- a-SiO2 (1.4 free OH nm⁻²), etch step (*O)Si(OH)3 + H2O(g) + H2O(g) → *OH + H2O(g) + Si(OH)4(g) (H2O breaking the last Si-O back bond, with a second H2O as the proton's relay; once the site has reacted with 2 H2O), at the Si that starts bonded to O at 1.62, O at 1.62, O at 1.63 and O at 1.64 Å, whose 1.64 Å bond breaks, 1.45 nm² cell: transition-state theory on HSE06-D3(BJ)//r2SCAN+rVV10 (remark: r2SCAN+rVV10 missed its lab check on barriers; a higher saddle may lie on the way; one patch of a glass that a learned potential made; one site of one small amorphous model; the products lie above the transition state; the surface is metastable, as it has a lower form) log10(k/s⁻¹) for barrier crossing from the adsorbed state at 25 °C -6.4, log10(k/s⁻¹) for barrier crossing from the adsorbed state at 250 °C 1.4, log10(k/s⁻¹) for barrier crossing from the adsorbed state at 600 °C 5.4